Within G0W0 from r2SCAN + r2SCAN relaxation energies, a tantalum interstitial defect in hexagonal La2O3 (No. 164) (remark: a lower state may be missing; spin-orbit coupling matters here, and is left out; less sure for a partly filled d or f shell; r2SCAN misplaces the host's 4f levels; the host's gap may be too narrow; not converged with the cell's size; not checked against measurements) is found to have a trap level E_t − E_v (0/-) of 4.73 eV. Silicon incorporated on the arsenic sublattice paired with an arsenic monovacancy in ZB GaAs (total magnetization (μB): 0 for q = 0, 1 for q = -1) was studied in HSE (remark: one charge is never the lowest (negative U)), where its trap level E_t − E_v (0/-) equals 1.11 eV and its trap depth E_c − E_t (0/-) equals 0.24 eV. Within HSE, interstitial F in Al8SbAs7 (F-43m) (an ordered alloy) (remark: a lower state may be missing; may be too deep; a charge may not be stable; a less sure level; this method missed its lab check) is found to have a trap level E_t − E_v (+/0) of 0.15 eV and a trap depth E_c − E_t (+/0) of 1.51 eV. Within HSE, interstitial H in Al4Sb3As (P-43m) (an ordered alloy) (remark: a lower state may be missing; spin-orbit coupling matters here, and is left out) is found to have a trap level E_t − E_v (+/-) of 0.61 eV and a trap depth E_c − E_t (+/-) of 0.82 eV. When SiC (6H, P63mc) is measured, the defect level above the valence band is 600 meV (for Be, 300 to 1000 K, acceptor, second of two levels, Hall data). When SiC (phase not stated) is measured, the defect level above the valence band is 0.6 eV (for Be, Hall mobility, acceptor, one of two levels of double acceptor, simplified analysis, Hall measurements). Within DD-r2SCAN, Be on Si's site in 3C-SiC (F-43m) (net spin 1 μB at charge -1 and 0 μB at charge -2) is found to have a trap level E_t − E_v (-/2-) of 1.41 eV and a trap depth E_c − E_t (-/2-) of 1.19 eV. Interstitial W in monoclinic HfO2 (P21/c) (net spin 1 μB at charge +3 and 0 μB at charge +2) was studied in HSE, where its trap level E_t − E_v (3+/2+) equals 3.17 eV and its trap depth E_c − E_t (3+/2+) equals 2.55 eV. Mo on Ti's site in anatase TiO2 (I41/amd) was studied in DD-RSH-CAM (remark: less sure for a partly filled d or f shell), where its trap level E_t − E_v (2+/+) equals 3.09 eV and its trap depth E_c − E_t (2+/+) equals 1.57 eV. Within dielectric-dependent range-separated hybrid r2SCAN, Mn adsorbed on free-standing single-layer 2H-MoS2 (remark: such values missed their lab check) is found to have a trap level E_t − E_v (+/0) of 1.94 eV, a trap depth E_c − E_t (+/0) of 0.82 eV and an ε(+1/0) vs. vacuum of -4.72 eV.